We ran PET-OMat-S (machine-learned potential) on a neutral Ta vacancy (site 2 of 2) in Ta2Nb2MoSe10 (R3m) (45-atom cell, from the pure elements) (remark: doubtful: it includes the strain energy of another functional's geometry) and found that its defect formation energy is 4.19 eV.